Simulation summary

Compound & System & Theory & Remark & Stable charge across the gap of Si [e] \\
\hline
near-interface V_O at Si(001)/SiO$_2$, interface model 3 & depth 0.3 Å in Si (interface 1), site coordinated by 2 Si & TASK & one site in one model; shallow levels aren't counted & 0.00 \\